Simulation summary

Formula, System, Functional, Remark, Initial-state O 1s binding-energy shift (relative to its element's mean in the defect-free film) [eV], Initial-state O 1s binding-energy shift (relative to the same atom without the defect) [eV]
amorphous Ga-Zn oxide (Ga:Zn = 1:1), "O atom (bonded to 1 Ga and 3 Zn; 3.40 Å from the defect) at an O vacancy (charge 0; the missing O was bonded to 4 Zn; nearest metals Zn at 1.8 Å, Zn at 1.8 Å, Zn at 1.9 Å, Zn at 3.0 Å and Ga at 3.3 Å)", r2SCAN, not checked against measurements; a learned potential made the glass; with the core hole its sign may differ, 0.04, 0.36
amorphous Ga-Zn-O with Ga:Zn = 1:2, "O atom (neighbours Zn at 1.88 Å (which has 4 O), Zn at 1.98 Å (2 O), Zn at 2.01 Å (4 O), Zn at 2.12 Å (4 O); 3.12 Å from the defect) at an O vacancy with one H 2.6 Å away (charge -1; as H on metal; the missing O was bonded to 4 Zn; the metals nearest to the vacant site are Zn at 1.5 Å, Zn at 1.6 Å, Zn at 1.8 Å, Zn at 2.1 Å and Zn at 3.5 Å)", r2SCAN, "not checked against measurements; a learned potential made the glass; metals trap two of the electrons, and in HSE06 such forms are almost never as stable as charge +1; without the cell's charged background, about 0.2 eV higher per unit of positive charge; with the core hole its sign may differ", 0.40, -0.42
amorphous In-Ga-Zn-O (In:Ga:Zn = 1:2:1), "O atom (bonded to 1 In and 2 Ga; 3.64 Å from the defect) at interstitial H (charge +1; as a hydroxyl; nearest metals Ga at 2.4 Å, Ga at 2.8 Å, Ga at 2.8 Å, Zn at 2.8 Å and Ga at 2.9 Å)", r2SCAN, "not checked against measurements; a learned potential made the glass; includes a lasting rearrangement of the glass; without the cell's charged background, about 0.2 eV higher per unit of positive charge; with the core hole its sign may differ", 0.04, 0.12
amorphous Ga-Zn oxide (Ga:Zn = 1:5), "O atom (bonded to 1 Ga and 3 Zn; 2.81 Å from the defect) at an O vacancy (charge +2; the missing O was bonded to 4 Zn; nearest metals Zn at 1.9 Å, Zn at 2.0 Å, Zn at 2.3 Å, Zn at 2.4 Å and Ga at 2.9 Å)", r2SCAN, "not checked against measurements; a learned potential made the glass; without the cell's charged background, about 0.2 eV higher per unit of positive charge; with the core hole its sign may differ", 0.31, 0.36
amorphous In-Ga-Zn-O (In:Ga:Zn = 1:3:2), "O atom (bonded to 2 Ga and 1 Zn; 2.88 Å from the defect) at interstitial H (charge -1; as a hydroxyl; nearest metals Ga at 2.3 Å, Zn at 2.5 Å, Zn at 3.0 Å, In at 3.2 Å and Zn at 3.4 Å)", r2SCAN, "not checked against measurements; a learned potential made the glass; metals trap two of the electrons, and in HSE06 such forms are almost never as stable as charge +1; without the cell's charged background, about 0.2 eV higher per unit of positive charge; with the core hole its sign may differ", 0.40, -0.04
amorphous In-Zn-O with In:Zn = 1:2, "O atom (bonded to 2 In and 2 Zn; 2.60 Å from the defect) at an O vacancy (charge +2; the missing O was bonded to 2 In and 2 Zn; nearest metals Zn at 2.2 Å, In at 2.5 Å, In at 2.6 Å, Zn at 2.7 Å and Zn at 3.1 Å)", r2SCAN, "not checked against measurements; a learned potential made the glass; without the cell's charged background, about 0.2 eV higher per unit of positive charge; with the core hole its sign may differ", 0.38, 0.55
amorphous Ga-Zn-O with Ga:Zn = 2:1, "O atom (bonded to 3 Ga; 3.29 Å from the defect) at an O vacancy (charge 0; the missing O was bonded to 2 Ga and 1 Zn; nearest metals Ga at 1.4 Å, Zn at 1.7 Å, Ga at 1.8 Å, Zn at 3.3 Å and Ga at 3.5 Å)", r2SCAN, not checked against measurements; a learned potential made the glass; with the core hole its sign may differ, -0.02, 0.01
amorphous In-Zn oxide (In:Zn = 1:5), "O atom (bonded to 2 In and 1 Zn; to 2 In and 2 Zn without the defect; 2.51 Å from the defect) at an O vacancy holding two H (charge +2; as one H on metal and a hydroxyl; the missing O was bonded to 2 In and 2 Zn; nearest metals Zn at 1.8 Å, In at 2.4 Å, In at 2.4 Å, Zn at 2.8 Å and Zn at 3.6 Å)", r2SCAN, "not checked against measurements; a learned potential made the glass; without the cell's charged background, about 0.2 eV higher per unit of positive charge; with the core hole its sign may differ", 0.50, 0.42
amorphous In-Ga-Zn-O (In:Ga:Zn = 1:4:1), "O atom (bonded to 3 Ga; 2.48 Å from the defect) at interstitial H (charge +1; as a hydroxyl; nearest metals Zn at 2.4 Å, Ga at 2.5 Å, Ga at 2.5 Å, In at 2.7 Å and In at 2.8 Å)", r2SCAN, "not checked against measurements; a learned potential made the glass; without the cell's charged background, about 0.2 eV higher per unit of positive charge; with the core hole its sign may differ", 0.16, 0.11
amorphous In-Ga-O with In:Ga = 1:5, "O atom (neighbours Ga at 1.87 Å (which has 4 O), Ga at 1.93 Å (4 O), Ga at 1.95 Å (5 O); 2.26 Å from the defect) at an O vacancy (charge 0; the missing O was bonded to 1 In and 2 Ga; nearest metals Ga at 1.6 Å, Ga at 2.1 Å, In at 2.2 Å, Ga at 3.0 Å and Ga at 3.3 Å)", r2SCAN, not checked against measurements; a learned potential made the glass; with the core hole its sign may differ, 0.54, 0.58
amorphous In-Ga-Zn-O (In:Ga:Zn = 2:3:1), "O atom (bonded to 2 In, 1 Ga and 1 Zn; 3.32 Å from the defect) at an O vacancy (charge +2; the missing O was bonded to 1 In, 2 Ga and 1 Zn; nearest metals In at 2.0 Å, Ga at 2.0 Å, Zn at 2.2 Å, Ga at 2.4 Å and Ga at 3.4 Å)", r2SCAN, "not checked against measurements; a learned potential made the glass; includes a lasting rearrangement of the glass; without the cell's charged background, about 0.2 eV higher per unit of positive charge; with the core hole its sign may differ", 0.15, 0.32
amorphous In-Ga-O with In:Ga = 1:2, "O atom (bonded to 2 In and 1 Ga; 2.88 Å from the defect) at an O vacancy holding one H (charge +1; as H on metal; the missing O was bonded to 2 In and 2 Ga; nearest metals Ga at 1.9 Å, In at 2.1 Å, In at 2.3 Å, Ga at 2.5 Å and Ga at 3.7 Å)", r2SCAN, "not checked against measurements; a learned potential made the glass; the structure isn't a minimum in HSE06; without the cell's charged background, about 0.2 eV higher per unit of positive charge; with the core hole its sign may differ", 0.47, 0.12
amorphous In-Zn-O with In:Zn = 2:1, "O atom (bonded to 4 In; 3.16 Å from the defect) at an O vacancy holding one H (charge +1; as H on metal; the missing O was bonded to 4 In; nearest metals In at 1.9 Å, In at 2.4 Å, In at 2.4 Å, In at 2.8 Å and Zn at 3.5 Å)", r2SCAN, "not checked against measurements; a learned potential made the glass; without the cell's charged background, about 0.2 eV higher per unit of positive charge; with the core hole its sign may differ", -0.35, 0.04
amorphous In-Ga-Zn-O (In:Ga:Zn = 1:1:2), "O atom (bonded to 1 In, 1 Ga and 2 Zn; 3.16 Å from the defect) at an O vacancy holding one H (charge +1; as H on metal; the missing O was bonded to 2 In and 2 Zn; nearest metals Zn at 1.7 Å, In at 2.2 Å, In at 2.5 Å, Zn at 2.7 Å and Ga at 3.2 Å)", r2SCAN, "not checked against measurements; a learned potential made the glass; without the cell's charged background, about 0.2 eV higher per unit of positive charge; with the core hole its sign may differ", 0.64, 0.17
a-InGaZnO4 model prepared by cooling at 270 K/ps, "O atom (bonded to 1 In, 1 Ga and 1 Zn; 1.62 Å from the defect) at interstitial H (charge -1; as a hydroxyl; nearest metals In at 2.4 Å, In at 2.6 Å, Zn at 2.6 Å, Zn at 2.8 Å and Ga at 2.9 Å)", r2SCAN, "not checked against measurements; a learned potential made the glass; it may ionize in a larger cell; metals trap two of the electrons, and in HSE06 such forms are almost never as stable as charge +1; includes a lasting rearrangement of the glass; without the cell's charged background, about 0.2 eV higher per unit of positive charge; with the core hole its sign may differ", -0.23, 0.28
amorphous In-Ga-Zn-O (In:Ga:Zn = 2:1:3), "O atom (bonded to 3 Zn; 3.62 Å from the defect) at an O vacancy (charge 0; the missing O was bonded to 2 In and 1 Zn; nearest metals In at 1.7 Å, In at 2.2 Å, Zn at 2.4 Å, In at 3.0 Å and In at 3.1 Å)", r2SCAN, not checked against measurements; a learned potential made the glass; with the core hole its sign may differ, -0.49, 0.09
amorphous In-Ga-Zn-O (In:Ga:Zn = 10:1:1), "O atom (of a hydroxyl; neighbours In at 2.17 Å (which has 6 O), Ga at 2.28 Å (6 O), In at 2.35 Å (5 O); H at 0.979 Å; 0.98 Å from the defect) at interstitial H (charge -1; as a hydroxyl; nearest metals In at 2.5 Å, In at 2.7 Å, In at 2.8 Å, Ga at 2.8 Å and Ga at 2.9 Å)", r2SCAN, "not checked against measurements; a learned potential made the glass; it may ionize in a larger cell; metals trap two of the electrons, and in HSE06 such forms are almost never as stable as charge +1; without the cell's charged background, about 0.2 eV higher per unit of positive charge; with the core hole its sign may differ", 0.45, 0.13
amorphous In-Zn-O with In:Zn = 1:3, "O atom (bonded to 1 In and 3 Zn; 3.12 Å from the defect) at an O vacancy with one H 3.4 Å away (charge -1; as H on metal; the missing O was bonded to 4 Zn; the metals nearest to the vacant site are In at 1.8 Å, Zn at 1.9 Å, Zn at 1.9 Å, Zn at 2.7 Å and Zn at 3.1 Å)", r2SCAN, "not checked against measurements; a learned potential made the glass; it may ionize in a larger cell; metals trap two of the electrons, and in HSE06 such forms are almost never as stable as charge +1; without the cell's charged background, about 0.2 eV higher per unit of positive charge; with the core hole its sign may differ", 0.28, -0.16
amorphous In-Zn-O with In:Zn = 5:1, "O atom (bonded to 2 In and 1 Zn; 3.46 Å from the defect) at an O vacancy (charge +2; the missing O was bonded to 4 In; nearest metals In at 2.3 Å, In at 2.7 Å, In at 2.7 Å, In at 2.8 Å and In at 3.4 Å)", r2SCAN, "not checked against measurements; a learned potential made the glass; without the cell's charged background, about 0.2 eV higher per unit of positive charge; with the core hole its sign may differ", 0.41, 0.02
amorphous In-Ga-Zn-O (In:Ga:Zn = 3:2:1), "O atom (bonded to 2 In and 1 Ga; 3.43 Å from the defect) at an O vacancy (charge +2; the missing O was bonded to 1 In and 2 Ga; nearest metals In at 1.9 Å, Ga at 2.2 Å, Ga at 2.7 Å, Ga at 3.4 Å and Ga at 3.5 Å)", r2SCAN, "not checked against measurements; a learned potential made the glass; includes a lasting rearrangement of the glass; without the cell's charged background, about 0.2 eV higher per unit of positive charge; with the core hole its sign may differ", 0.10, 0.05
amorphous Ga-Zn-O with Ga:Zn = 5:1, "O atom (bonded to 3 Ga; 2.64 Å from the defect) at an O vacancy (charge +2; the missing O was bonded to 3 Ga; nearest metals Ga at 2.1 Å, Ga at 2.6 Å, Ga at 2.7 Å, Ga at 2.9 Å and Ga at 3.8 Å)", r2SCAN, "not checked against measurements; a learned potential made the glass; includes a lasting rearrangement of the glass; without the cell's charged background, about 0.2 eV higher per unit of positive charge; with the core hole its sign may differ", 0.82, 0.27
amorphous In-Ga-Zn oxide (In:Ga:Zn = 1:1:4), "O atom (bonded to 1 In and 2 Zn; 2.73 Å from the defect) at interstitial H (charge -1; as a hydroxyl; nearest metals Zn at 2.5 Å, Zn at 2.5 Å, Zn at 2.5 Å, Zn at 2.8 Å and Ga at 3.2 Å)", r2SCAN, "not checked against measurements; a learned potential made the glass; it may ionize in a larger cell; metals trap two of the electrons, and in HSE06 such forms are almost never as stable as charge +1; without the cell's charged background, about 0.2 eV higher per unit of positive charge; with the core hole its sign may differ", -0.87, -0.25
amorphous In-Ga-Zn-O (In:Ga:Zn = 2:1:1), "O atom (bonded to 2 In and 2 Zn; 3.28 Å from the defect) at interstitial H (charge -1; as H on metal; nearest metals In at 1.8 Å, In at 2.7 Å, Zn at 2.8 Å, Zn at 2.9 Å and Zn at 3.5 Å)", r2SCAN, "not checked against measurements; a learned potential made the glass; usually not the lowest form at this charge; without the cell's charged background, about 0.2 eV higher per unit of positive charge; with the core hole its sign may differ", -0.11, 0.23
amorphous In-Ga-Zn-O (In:Ga:Zn = 1:3:6), "O atom (bonded to 1 In, 1 Ga and 1 Zn; 3.09 Å from the defect) at interstitial H (charge -1; as a hydroxyl; nearest metals Ga at 2.5 Å, Zn at 2.7 Å, Ga at 2.8 Å, Zn at 2.9 Å and In at 2.9 Å)", r2SCAN, "not checked against measurements; a learned potential made the glass; metals trap two of the electrons, and in HSE06 such forms are almost never as stable as charge +1; includes a lasting rearrangement of the glass; without the cell's charged background, about 0.2 eV higher per unit of positive charge; with the core hole its sign may differ", -0.55, -0.19